crystal & symmetry & method & result \\
\hline
Zr3Al5 & Pmmm & DFT (r2SCAN) & Im ε$_{inter}$ at ħω = 0.5 eV 51; Im ε$_{inter}$ at ħω = 0.75 eV 34; Im ε$_{inter}$ at ħω = 1 eV 28; Im ε$_{inter}$ at ħω = 1.25 eV 23; Im ε$_{inter}$ at ħω = 1.5 eV 24; Im ε$_{inter}$ at ħω = 2 eV 20 \\
Ni$_2$TaB$_2$ & #139 & DFT (r2SCAN) & Im ε$_{inter}$ at ħω = 0.5 eV 73; Im ε$_{inter}$ at ħω = 0.75 eV 40; Im ε$_{inter}$ at ħω = 1 eV 28; Im ε$_{inter}$ at ħω = 1.25 eV 21; Im ε$_{inter}$ at ħω = 1.5 eV 18; Im ε$_{inter}$ at ħω = 2 eV 19 \\
Al$_2$CuPdLa & #129 & DFT (r2SCAN) & Im ε$_{inter}$ at ħω = 0.5 eV 100; Im ε$_{inter}$ at ħω = 0.75 eV 45; Im ε$_{inter}$ at ħω = 1 eV 28; Im ε$_{inter}$ at ħω = 1.25 eV 21; Im ε$_{inter}$ at ħω = 1.5 eV 18; Im ε$_{inter}$ at ħω = 2 eV 13 \\
Pd₂SiSm & No. 62 & DFT (r2SCAN) & Im ε$_{inter}$ at ħω = 0.5 eV 50; Im ε$_{inter}$ at ħω = 0.75 eV 36; Im ε$_{inter}$ at ħω = 1 eV 30; Im ε$_{inter}$ at ħω = 1.25 eV 27; Im ε$_{inter}$ at ħω = 1.5 eV 26; Im ε$_{inter}$ at ħω = 2 eV 21 \\
Sn$_2$In$_6$Mg & #164 & DFT (r2SCAN) & Im ε$_{inter}$ at ħω = 3 eV 5.9; Im ε$_{inter}$ at ħω = 5 eV 1.2 \\
SnPd$_2$Zr$_2$ & #127 & DFT (r2SCAN) & Im ε$_{inter}$ at ħω = 3 eV 17; Im ε$_{inter}$ at ħω = 5 eV 9.6 \\
PdNiTe & #62 & DFT (r2SCAN) & Im ε$_{inter}$ at ħω = 0.5 eV 56; Im ε$_{inter}$ at ħω = 0.75 eV 40; Im ε$_{inter}$ at ħω = 1 eV 39; Im ε$_{inter}$ at ħω = 1.25 eV 33; Im ε$_{inter}$ at ħω = 1.5 eV 25; Im ε$_{inter}$ at ħω = 2 eV 15 \\
CuFeTi$_2$ & #225 & DFT (r2SCAN) & Im ε$_{inter}$ at ħω = 3 eV 19; Im ε$_{inter}$ at ħω = 5 eV 8.9 \\
InPt$_{15}$Mg$_4$ & #123 & DFT (r2SCAN) & Im ε$_{inter}$ at ħω = 0.5 eV 54; Im ε$_{inter}$ at ħω = 0.75 eV 35; Im ε$_{inter}$ at ħω = 1 eV 33; Im ε$_{inter}$ at ħω = 1.25 eV 35; Im ε$_{inter}$ at ħω = 1.5 eV 31; Im ε$_{inter}$ at ħω = 2 eV 29 \\
Ga$_3$AgPt$_4$Ca$_2$ & #115 & DFT (r2SCAN) & Im ε$_{inter}$ at ħω = 3 eV 8.7; Im ε$_{inter}$ at ħω = 5 eV 5.6 \\
fcc zirconium & - & DFT (r2SCAN) & Im ε$_{inter}$ at ħω = 0.5 eV 21; Im ε$_{inter}$ at ħω = 0.75 eV 31; Im ε$_{inter}$ at ħω = 1 eV 29; Im ε$_{inter}$ at ħω = 1.25 eV 29; Im ε$_{inter}$ at ħω = 1.5 eV 27; Im ε$_{inter}$ at ħω = 2 eV 17 \\
ZnIr$_4$Y$_5$ & #123 & DFT (r2SCAN) & Im ε$_{inter}$ at ħω = 3 eV 8.5; Im ε$_{inter}$ at ħω = 5 eV 12 \\